Simulation summary

Within r2SCAN+D3(BJ), metatelluric acid (H2TeO4) in #19 (in the H2SeO4 lattice) is found to have a calculated E_g (direct) of 2.329 eV. Experimentally, unstrained AlSb (F-43m) has a smallest direct gap of 2.27 eV (300 K). aluminium antimonide (AlSb) (under uniaxial strain of +1.5% in the [001] direction) was studied in GW (G0W0 from PBE), where its calculated E_g (direct) equals 2.255 eV.